NbCo₂Te₃ [#11], nanosheet, 2 layers by HSEsol => calculated energy band gap 0.00 eV
TiMnIrZn (110) surface [#216], 6.3 Å film by mBEEF (remark: doubtful) => WF 4.58 eV
LaAg5Zn7 [C2] by DFT (LDA) => near-Fermi-level density of states (DOS, window half-width ≈ 0.4 eV) 0.449 states/eV per atom
CoPt₃CuNi₃ [#5] by EAM (force field) => Hill shear modulus 56.04 GPa, VRH Young's modulus 153.7 GPa, highest phonon frequency at q = 0 for the cell used in the calculation 268.2 1/cm, mixing energy relative to CoPt₃Ni₄ and CoPt₃Cu₄ in the Imm2 structure 1.000 meV atom⁻¹, ν (Hill average) 0.371, polycrystalline P-wave velocity 4.253 km s⁻¹
Ta2NbSb [P42/mmc], neutral Ta-on-Nb antisite, 32-atom cell by DFT (r2SCAN) => average outward breathing displacement of the defect's nearest neighbours -0.003 angstrom, largest displacement magnitude among host-lattice atoms 0.008 angstrom
Ni₂GeO₄ [#227], substitutional Li impurity at the Ni site (LiNi), 1 in 8 by r2SCAN+rVV10 => calculated largest gap near EF 1.529 eV, calculated occupied-unoccupied gap 0.000 eV
HMnCl₃, substitutional In impurity at the Mn site (InMn) in a sheet, 1 in 6 by r2SCAN+rVV10 (remark: not the ground state) => substitution energy E_sub 1.96 eV
HfWO₄ (100) surface [#65], 13.5 Å film by OFR2 => calculated energy band gap 0.00 eV
BaPt₃ (112̄0) surface [#166], 9.1 Å film by HSEsol+SOC => near-Fermi-level density of states (DOS, window half-width ≈ 0.2 eV) 0.552 states/eV per atom
LuGaO₃ [#167] by DFT-PBEsol => mass density 9.045 g/cm^3, ⟨dNN⟩ 2.003 angstrom, lattice parameter a 5.402 angstrom, lattice parameter c 12.76 angstrom, avg. distance from Lu to its 3 NNs 2.157 angstrom [experiment: LuGaO3 (phase not stated): density = 8.8 g/cm³]
Ru4Rh3 [P63/m], (0001) surface, 4.3 Å film by DFT (LDA) => near-Fermi-level density of states (DOS, window half-width ≈ 0.2 eV) 1.423 states/eV per atom
MgMo₄Ir₅ (110) surface [#123], 7.8 Å film by SOGGA (remark: doubtful: it includes the strain energy of another functional's geometry) => surface energy σ 3.38 J/m²
Hf2NbGe [P4/mmm], (110) surface, 4.9 Å film by DFT (r2SCAN) => surface energy σ 1.81 J/m²
MnAgZn [#129] by PET-OMat-S (machine-learned potential) => volume 14.7 Å3/atom
RbMg$_{4}$Bi$_{3}$ [P4/mmm], K replacing Rb, substitution level 1/4 by hybrid DFT (HSE06) => calculated largest gap near EF 0.983 eV, calculated occupied-unoccupied gap 0.983 eV
ordered Sr₀.₅Ca₀.₅TaNO₂ [#6] by LAK => me* 0.83 m₀
B3 BeTe by HSE06@PBE => calculated energy band gap 2.64 eV [experiment: band gap = 2.8 eV (zinc blende, 300 K, indirect, optical reflection)]
Nb₉Pd₂₆Ge [#139] by hybrid DFT (HSE06) => near-Fermi-level density of states (DOS, window half-width ≈ 0.4 eV) 0.364 states/eV per atom
WZnAl₂ [#119], neutral Al-on-Zn antisite defect (AlZn), 36-atom cell by DFT (r2SCAN) => average outward breathing displacement of the defect's nearest neighbours 0.010 angstrom, largest displacement magnitude among host-lattice atoms 0.043 angstrom
AuCu [P-3m1], Co substituting for Cu, 1 in 18 by DFT-PBEsol => near-Fermi-level density of states (DOS, window half-width ≈ 0.4 eV) 0.396 states/eV per atom, spin polarization around the Fermi energy -20.24 %, largest on-site spin moment 1.505 Bohr magnetons
Mo₂GaC, slab model of the (101̄0) surface, about 8 Å thick, with In for the outermost Ga by HISS => WF 4.31 eV
HfGeSe (100) surface [#129], 11.1 Å film by r2SCAN+D3(BJ)-ATM (remark: doubtful: it includes the strain energy of another functional's geometry) => surface energy σ 1.47 J/m²
SrLaRu₂Si₂ [#99] by DFT (r2SCAN) => lattice parameter a 4.262 angstrom, lattice parameter c 7.452 angstrom
Fe₅Ge (112̄0) surface [#164], 6.0 Å film by DFT-PBEsol => near-Fermi-level density of states (DOS, window half-width ≈ 0.2 eV) 0.936 states/eV per atom, spin polarization around the Fermi energy -25.06 %, largest on-site spin moment 2.531 Bohr magnetons